First-principles data

a-InGaZnO$_4$ (cooling rate 3 K/ps), In atom (bonded to 6 O at 2.02 to 2.45 Å), defect-free, melt-quenched sample 7
functional: r2SCAN with semicore states
remark: such values missed their lab check, which had only other elements; a learned potential made the glass
nuclear quadrupole interaction constant C_Q(¹¹⁵In): 180 MHz